Computed values

CsRh3PbS2 (space group R-3m), temperature: 1200 by PET-MAD, by classical dynamics at 300 K => linear thermal expansion at 300 K in dynamics under a universal potential 17.0 10⁻⁶/K
YCuGe (space group P63/mmc), temperature: 1200 by PET-MAD, by classical dynamics at 300 K => linear thermal expansion at 300 K in dynamics under a universal potential 10.7 10⁻⁶/K